Simulation summary

When FeSi-type AuBe is calculated with DFT (r2SCAN), the compression modulus is 160 GPa.

We ran DFT (r2SCAN) on Ru₃Al₂Si₄ in Cmcm and found that its E_form is -0.59 eV/atom.

When ordered LiIn₀.₅Al₀.₅Se₂ in I4̄ is calculated with DFT (r2SCAN), the G-modulus is 17 GPa and the Young's modulus is 45 GPa.

When ordered Al₂CSe₀.₅S₀.₅ in I4̄ is calculated with DFT (r2SCAN), the cell volume per atom is 15.8 Å³/atom.

We ran DD-r2SCANH with spin-orbit coupling on Sr₉Ag₂Cd₄O₁₄ in C2/m and found that its theoretical band gap is 3.71 eV.

We ran DFT (r2SCAN) on MgIn₂GeN₄ in Pc and found that its net spin moment is 0.00 μB/atom.

When SrCl₂F₈ in I422 is calculated with derived from diffusion Monte Carlo on cohesion (with LDA's fixed nodes) and from the RPA on formation and cohesion (on r2SCAN's orbitals), the amount by which the random phase approximation underestimates the cohesive energy is 0.05 eV/atom.

We ran r2SCAN+rVV10 on (ClOF₂)(AsF₆) in Pna2₁ and found that its E_form is -1.58 eV/atom.